Simulation summary

compound & symmetry & system & functional & remark & result \\
\hline
BaSrRhO3 & C2/m & (100) surface, 19.6 Å film & MACE-MPA-0 (machine-learned potential) & - & surface energy 0.51 J/m2 \\
MnCo5Ga2 & #139 & - & hybrid DFT (HSE06) & doubtful: it includes the strain energy of another functional's geometry & energy of formation -0.17 eV/atom \\
Mg3HfTiMnN6 & #5 & - & DFT-PBEsol & doubtful: the gap is so narrow that the bands may be inverted & mean electron mass 0.43 m_e \\
V4Co2Ni3 & Fmm2 & - & PET-OMat-S (machine-learned potential) & - & transverse speed of sound in a polycrystal 2.869 km/s; elastic Debye temperature 423.7 K \\
Na7Ag5Sb4O16 & #3 & - & HISS & - & mean electron mass 0.43 m_e \\
Ta2WMoS8 & #156 & point defect Sb(Ta) (site 1 of 2), 1 of 6 replaced & v2-sregTM & - & density of states within about 0.4 eV of the Fermi level 0.297 states/eV per atom \\
HfTiAsP & P-6m2 & - & DFT (r2SCAN) & - & density of states within about 0.4 eV of the Fermi level 0.339 states/eV per atom \\
Pd12Ag3Ge & #123 & point defect V(Pd)^0 (site 1 of 5), periodic cell with 32 atoms & DFT (r2SCAN) & - & density of states within about 0.4 eV of the Fermi level 0.860 states/eV per atom \\
Ti6Ga2C & #123 & - & HSEsol & - & density of states within about 0.4 eV of the Fermi level 0.671 states/eV per atom \\
Al2Ga4N2P3As & P1 & - & DFT-PBEsol & - & energy of mixing from Ga6N2P3As and Al6N2P3As in the Cm structure 25.83 meV/atom \\
Ti3In2 & - & slab model of the (10-11) surface, t_film ≈ 8 Å, surface ∥ parent {411}_cubic, outermost In → Tl & hybrid DFT (HSE06) & doubtful & work function 4.15 eV \\
PtCu2Ni4 & #2 & - & N12 & - & density of states within about 0.4 eV of the Fermi level 1.378 states/eV per atom; spin polarisation near the Fermi level -34.67 %; largest spin moment on one atom 0.422 μB \\
Ru2B3 & #194 & point defect Zr(Ru), 1 of 16 replaced & DFT-PBEsol & - & substitution energy 1.17 eV \\
D019 titanium trialuminide & - & point defect Ti(Al)^0, periodic cell with 48 atoms & MGGAC & - & density of states within about 0.4 eV of the Fermi level 0.494 states/eV per atom \\
In2BPAs2(100) & #44 & 7.6 Å slab & DFT-PBEsol & - & surface energy 0.38 J/m2 \\
SrMg3SnN4 & #8 & point defect V(N)^0 (site 4 of 4), periodic cell with 27 atoms & DFT (r2SCAN) & - & mean outward shift of the defect site's first shell of neighbours 0.016 Å; largest shift of a host atom 0.214 Å \\